Compound & Symmetry & experiment & Theory & Remark & Formation energy per atom [eV/atom] \\
\hline
Cd$_2$Mg$_2$S$_3$Se & P3m1 & - & MACE-MPA-0 (machine-learned potential) & - & -0.99 \\
A15 V$_3$Sb & Pm-3n & - & SevenNet-l3i5 (machine-learned potential) & - & -0.20 \\
TiTaWCo$_9$ & P3m1 & - & LDA & doubtful: it includes the strain energy of another functional's geometry & -0.30 \\
Rb$_2$Ni$_3$GeF$_{12}$ & R-3m & - & PBE+U & - & -2.66 \\
In$_2$GaAl$_2$P$_5$ & Cm & - & SCAN & doubtful: it includes the strain energy of another functional's geometry & -0.51 \\
KNaInHg & P4/nmm & - & PBE & - & -0.10 \\
Ta2Si4CGe5 & P3m1 & - & PBE & - & 0.45 \\
PtSiCSn & P3m1 & - & PBE & doubtful: it includes the strain energy of another functional's geometry & 0.25 \\
FePt3B4 & Pm & - & PBE & doubtful: it includes the strain energy of another functional's geometry & 0.00 \\
SnSi5C6 & R3 & - & revTPSS & doubtful: it includes the strain energy of another functional's geometry & -0.14 \\
PdPt$_3$Ge$_4$ & Pm & - & PBE & doubtful: it includes the strain energy of another functional's geometry & -0.46 \\
GeS & F-43m & GeS (orthorhombic, Pnma): formation enthalpy -69 kJ/mol & PBEsol & doubtful: it includes the strain energy of another functional's geometry & 0.07 \\
tausonite (strontium titanium oxide) & - & formation enthalpy -400.9 kcal/mol (298 K) & RPBE & doubtful: it includes the strain energy of another functional's geometry & -2.94 \\
Cd$_2$AsCl & R3m & - & PBE+D3(BJ) & - & -0.33 \\
ordered GaTe$_{0.25}$Se$_{0.25}$S$_{0.5}$ & P3m1 & - & SevenNet-l3i5+D3(BJ) (machine-learned potential) & - & -0.53 \\
Sc$_2$InAlN$_4$ & C2/m & - & AM05 & doubtful: it includes the strain energy of another functional's geometry & -1.13 \\